First-principles data

We ran r2SCAN+rVV10 on an unsupported 5-cation-layer (111) slab cleaved from ferroelectric o-HfO₂ (Pca21) (polar axis [001], coverage of 3 H₂O per 45 Å² on each face, with 1 H⁺ per 45 Å² shifted from the positive face to the negative face) (remark: the same calculation in HSE06 missed its lab check; sensitive to the arrangement of H; the k-mesh can miss a band edge) and found that its ionisation potential from the bulk valence band maximum at the positively polarised face is 7.05 eV and its ionization energy from the bulk VBM at the negative polar surface is 6.08 eV.
When a substrate-free Hf₀.₅Zr₀.₅O₂ film 4 cation layers thick, cut parallel to the (1̄11) plane of the monoclinic P21/c crystal (layered order with Hf and Zr each on every other plane, no surface passivation) is calculated with HSE06 on r2SCAN+rVV10 geometries (remark: this method missed its lab check; the k-mesh can miss a band edge), the ionization energy from the bulk VBM averaged over both surfaces is 7.91 eV.
When an isolated slab with 8 metal-atom layers built from bulk P42/nmc ZrO₂ in the (100) orientation (HF adsorbed on both surfaces at 1 per 37 Å² each, indexed to lattice parameters 3.6, 3.6 and 5.2 Å) is calculated with r2SCAN+rVV10 (remark: the same calculation in HSE06 missed its lab check; sensitive to the arrangement of H; the k-mesh can miss a band edge), the ionization energy from the bulk VBM averaged over both surfaces is 7.69 eV.